Computed values

glassy InGaZnO4, O atom (bonded to 1 Ga and 3 Zn; 3.15 Å from the defect) at an O vacancy (charge 0; the missing O was bonded to 3 In and 1 Zn; nearest metals In at 1.7 Å, Zn at 1.7 Å, In at 2.3 Å, In at 2.6 Å and Ga at 3.6 Å); HSE06 on r²SCAN geometries (remark: such values missed their lab check; a learned potential made the glass); quadrupole coupling C_Q of ¹⁷O -2.95 MHz